Calculations on rhombohedral HfTaN₃ (R3c, no. 161) with DFT (r2SCAN) yield a net spin moment of 0.00 μB/atom. Calculations on rhombohedral CsK₂Au₃As₂ (R3̄m, no. 166) with r2SCAN+rVV10 yield a net spin moment of 0.00 μB/atom. Calculations on CaTh2I6 (P-3m1) with r2SCAN+rVV10 yield a net spin moment of 0.00 μB/atom. With r2SCAN+rVV10, we obtain for tetragonal LaBi₂O₄I (P4mm, no. 99) a net spin moment of 0.00 μB/atom. With HSEsol, we obtain for orthorhombic Li₂BaSiSe₄ (Ama2, no. 40) a net spin moment of 0.00 μB/atom. Calculations on dolomite-type BaTi(BO₃)₂ (R3̄, no. 148) with hybrid DFT (HSE06) yield a net spin moment of 0.00 μB/atom. With r2SCAN+rVV10, we obtain for tetragonal AgInSnS₄ (I4̄, no. 82) a net spin moment of 0.00 μB/atom. Calculations on cubic Nb₄Co₈Ga₃Si (Pm3̄m, no. 221) with DFT (r2SCAN) yield a net spin moment of 0.56 μB/atom. Calculations on tetragonal Rb₂AlF₅ (P4/mmm, no. 123) with DFT-PBE yield a net spin moment of 0.00 μB/atom. With r2SCAN+rVV10, we obtain for Na6Sn2Se7 (C2/c) a net spin moment of 0.00 μB/atom. With DFT (r2SCAN), we obtain for hexagonal TiCr₂ (P6/mmm, no. 191) a net spin moment of 0.00 μB/atom. Calculations on cubic Cs₂CuFe(CN)₆ (Fm3̄m, no. 225) with r2SCAN+rVV10 yield a net spin moment of 0.06 μB/atom.